Compound & Space group & Case & Theory & Remark & Volume [Å³/atom] \\
\hline
monoclinic Mg$_{3}$Nb$_{2}$O$_{8}$ & C2/m & - & HISS & - & 11.6 \\
orthorhombic Ta$_{4}$CuAg$_{2}$ & Cmmm & - & DFT-PBEsol & - & 16.4 \\
tetragonal CuAlSnSe$_{4}$ & I$\bar{4}$ & - & LAK & - & 26.4 \\
tetragonal LuZrTi$_{2}$P$_{2}$ & I4mm & - & MACE-MPA-0 (machine-learned potential) & - & 17.2 \\
hexagonal HfNiP & P$\bar{6}$m2 & - & DFT-r2SCAN & - & 14.3 \\
cubic Ni$_{2}$SnO$_{4}$ & Fd$\bar{3}$m & - & DFT-PBEsol & not the ground state & 10.9 \\
tetragonal CsKCa$_{2}$Sb$_{2}$ & P4mm & - & DFT-r2SCAN & - & 41.6 \\
orthorhombic Zr$_{2}$HfN$_{3}$ & Immm & - & DFT-HSE06 & - & 11.8 \\
rhombohedral PtCoO$_{2}$ & R$\bar{3}$m & +3% equibiaxial strain in (10$\bar{1}$0) & r²SCAN+SOC & - & 10.6 \\
rhombohedral InGa$_{4}$N$_{2}$As$_{3}$ & R3m & under 1.5 GPa & DFT-HSE06 & - & 18.6 \\
monoclinic RbAuTeSe$_{2}$ & C2/c & - & r²SCAN+D3(BJ)-ATM & - & 31.7 \\
triclinic ZnIn$_{2}$S$_{2}$Se$_{2}$ & P1 & under 4 GPa & PET-OMat-S+D3(BJ) (machine-learned potential) & - & 23.0 \\